LaIrGeN, (100) film, about 10 Å thick (on the ordered crystal's own axes), with Ru for the outermost Ir | HSE06 | calculated band gap 0.00 eV
NaN3 in C2/m | r2SCAN+D3(BJ) | calculated band gap 4.46 eV
WRuGe2 in Fm-3m, (110) surface, 6.5 Å film | HSEsol+SOC | calculated band gap 0.00 eV
Hf8Ru2CoRh in I4/mmm, no. 139 | PBEsol+DMFT | calculated band gap 0.00 eV
Ir2PtNiAl4 in P4mm, no. 99 | MS-PBEl | calculated band gap 0.00 eV
Zr5TaZn4 in P4/mmm, (110) surface, 4.7 Å film | HSE06 | calculated band gap 0.00 eV
(100)-oriented ordered GeS0.5Te0.5 surface in P21/m, no. 11, 17.3 Å film | PBEsol (remark: doubtful: the cells may differ in a second way, such as a distortion that only some of them made, so their differences needn't come from the stated change) | calculated band gap 0.58 eV
K2CuNbS4 in Fddd, no. 70 | PBEsol | calculated band gap 1.95 eV